Simulation summary

Crystal & Space group & Theory & Remark & Result & experiment \\
\hline
SnSc$_3$Cs$_3$S$_8$ & R-3m, #166 & r2SCAN+rVV10 & - & mean atomic volume 26.9 Å3/atom & - \\
ZnSr$_2$Si & Amm2, #38 & DFT (r2SCAN) & - & mean net atomic charge of Sr from Bader analysis 1.29 e; mean net atomic charge of Zn from Bader analysis -0.96 e; mean net atomic charge of Si from Bader analysis -1.62 e & - \\
VOF3 & Pc & r2SCAN+rVV10 & - & convex hull distance ΔE$_{hull}$ 18 meV/atom; cohesive energy per atom 4.96 eV/atom; ρ$_{calc}$ 3.37 g/cm³ & VOF3 (phase not stated): density = 2.459 g/cm³ (293 K, pycnometry) \\
ScMgAu2Si2 & P-6m2 & DFT (r2SCAN) & - & closest Au–Si contact distance 2.49 Å; closest Sc–Si contact distance 2.78 Å; closest Mg–Au contact distance 2.84 Å & - \\
C$_{12}$H$_{16}$CoN$_2$O$_8$ & Imm2, #44 & r2SCAN+rVV10 & - & mean net atomic charge of N from Bader analysis -1.30 e; mean net atomic charge of H from Bader analysis 0.37 e; mean net atomic charge of Co from Bader analysis 1.47 e; mean net atomic charge of C from Bader analysis 0.45 e; mean net atomic charge of O from Bader analysis -1.28 e & - \\
C$_{18}$H$_{38}$Cl$_4$CrO$_4$Zn$_2$ & P-1, #2 & r2SCAN+rVV10 & - & C 2p orbital occupancy per atom 2.9; normalized first moment of the occupied C 2p projected density of states about the VBM -6.57 eV; O 2p orbital occupancy per atom 4.3; normalized first moment of the occupied O 2p projected density of states about the VBM -6.46 eV; Cl 3p orbital occupancy per atom 5.6; normalized first moment of the occupied Cl 3p projected density of states about the VBM -4.13 eV & - \\
Pr3(BO3)2Cl3 & P63/m & r2SCAN shifted to the HSE06 gap & 4f levels left out & threshold energy for direct absorption of 1 per micrometer 6.55 eV; calculated onset–gap separation (E$_{onset}$ − E$_{gap}$) 0.20 eV; threshold energy for direct absorption of 10 per micrometer 6.80 eV; direct absorption coefficient at 589 nm 0.00 per μm; η$_{max}$ of an ideal 0.5 μm thick solar cell (direct transitions only) 0.0 % & - \\
ThNaCsF$_6$ & P-3, #147 & DFT (r2SCAN) & - & hole eff. mass (ab plane) 16 m_0; effective hole mass along the crystallographic c axis 47 m_0 & - \\